## the CsCl-type IrAl(110) / about 10 Å of melt-quenched TiN / CsCl-type IrAl(110) junction, the lowest in energy of 3 small samples, listed from the bottom up, close-packed rows parallel
DFT-r2SCAN results
remark: this method missed its lab check; a learned potential made the glass
rigid W$_{sep}$ at the weakest rigid cut: 3.30 J/m^2
W$_{sep}$ (relaxed) at the weakest rigid cut: 2.68 J/m^2
rigid work of separation (between the lower IrAl and the TiN): 4.06 J/m²
rigid work of separation (between the TiN and the upper IrAl): 3.30 J/m²

## the fcc Cu(111) / about 15 Å of melt-quenched TaN / fcc Cu(111) junction, the lowest in energy of 3 small samples, listed from the bottom up, close-packed rows parallel, the two leads aligned
RPBE results
remark: the same calculation in r2SCAN missed its lab check; a learned potential made the glass
rigid W$_{sep}$ at the weakest rigid cut: 2.03 J/m^2
W$_{sep}$ (relaxed) at the weakest rigid cut: 1.93 J/m^2
rigid work of separation between the lower Cu and the TaN: 2.85 J/m^2
unrelaxed separation work between the TaN and the overlying Cu: 2.77 J/m^2

## TaC (tantalum monocarbide) (Fm-3m), cleavage fracture on (110) planes, both surfaces Ta–C terminated, initial interplanar distance 1.58 Å at the cleavage plane
RPBE on rescaled r2SCAN geometries results
remark: not checked against measurements; may be of another magnetic state
unrelaxed work of separation (both surfaces combined): 6.88 J/m^2
rigid-block cohesive strength estimated at the separation of maximum traction in r2SCAN: 48.3 GPa

## W/W$_{2}$B/W via interface, bcc (110) on both sides, with ≈10 Å of melt-quenched W$_{2}$B, energetically most favorable of 3 small supercell samples, bottom-to-top layer order, in-plane alignment with close-packed rows parallel
DFT-PBEsol results
remark: the same calculation in r2SCAN missed its lab check; a learned potential made the glass; the film has reacted with the leads
rigid W$_{sep}$ at the weakest rigid cut: 6.52 J/m^2
W$_{sep}$ (relaxed) at the weakest rigid cut: 5.77 J/m^2
rigid work of separation between the lower W and the W$_{2}$B: 6.52 J/m^2
unrelaxed separation work between the W$_{2}$B and the overlying W: 7.04 J/m^2